* MgBeO2 in Pna21: r²SCAN band gap pressure coefficient 39.3 meV/GPa, computed volume deformation potential of the band gap aV -6.54 eV, computed derivative of the smallest direct gap with respect to ln V -6.54 eV, hydrostatic bulk modulus 166 GPa
* orthorhombic intermetallic Pd6PtAu5 in Immm, No. 71: r²SCAN CIELAB lightness 82, CIELAB a* (+ red, − green) 1, b* (CIELAB color) 6, chroma C* 6
* orthorhombic barium hafnium nitride (BaHf2N3) in Immm, No. 71: r²SCAN optical reflectivity R at 450 nm 20 %, optical reflectivity R at 550 nm 19 %, optical reflectivity R at 633 nm 20 %, optical reflectivity R at 650 nm 22 %
* tetragonal intermetallic Zr2Ti5Co2Rh in P4/mbm, No. 127: r²SCAN density of states at the Fermi energy 0.91 per eV per atom
* monoclinic C14H12N2O4S in P21, No. 4: r²SCAN+rVV10 average Bader volume of C 10.5 Å³, average Bader volume of H 6.2 Å³, average Bader volume of O 17.4 Å³, average Bader volume of N 10.0 Å³, average Bader volume of S 5.8 Å³
* tetragonal intermetallic YPdAu in I4mm, No. 107: r²SCAN ħω_p (intraband, unscreened) 4.21 eV, minimum unscreened plasma energy over polarizations 4.01 eV, lowest plasmon energy ħω_pl 11.48 eV, −ε1/ε2 at 633 nm 0.07, solar absorptance of an opaque sample 49 %, fraction of daylight transmitted by a 10-nm-thick film 44 %
* Ag2HgSnSe2S2 in C2: HSE computed direct band gap 0.75 eV, computed band-gap energy (incl. SOC) 0.71 eV, computed minimum direct band gap with spin-orbit coupling 0.71 eV
* monoclinic intermetallic LaNi2In2 in C2/m, No. 12: r²SCAN 46 component of the elastic stiffness tensor in Voigt notation -1.3 GPa
* monoclinic intermetallic La8NiAu2 in C2/m, No. 12: r²SCAN volume per atom 30 A^3/atom
* rhombohedral sodium gold antimonide (Na5AuSb2) in R-3m, No. 166: r²SCAN+rVV10 average Bader volume of Na 11.1 Å³, average Bader volume of Au 44.7 Å³, average Bader volume of Sb 57.3 Å³
* monoclinic lithium tin ruthenium oxide (Li4SnRuO6) in C2, No. 5: r²SCAN nearest-neighbour Ru–O distance 1.98 Å, nearest-neighbour Li–O distance 2.05 Å, nearest-neighbour Sn–O distance 2.06 Å
* triclinic C12H14N2O3S in P-1, No. 2: r²SCAN+rVV10 effective mass of electrons 4.40 m_e
* orthorhombic ordered CuSb0.5As0.5 in Amm2, No. 38: r²SCAN density of states at the Fermi energy 0.35 per eV per atom
* monoclinic rubidium bismuth neptunium selenide (Rb2BiNpSe4) in P2/m, No. 10: r²SCAN+rVV10 volume per atom 32 A^3/atom
* tetragonal calcium iron rhodium carbide (CaFeRhC2) in I-4m2, No. 119: r²SCAN ħω_p 2.63 eV, root mean square (RMS) electron velocity on the Fermi surface 3.55 ×10⁵ m/s, ρ0λ product 27.3 ×10⁻¹⁶ Ω m², lowest plasma frequency ωp 1.81 eV, highest plasma frequency ωp in any direction 2.95 eV, resistivity × MFP along the best axis 22.9 ×10⁻¹⁶ Ω m²
* triclinic C22H18N4O2 in P-1, No. 2: r²SCAN+rVV10 ΔE(VB1–VB2) 1.13 eV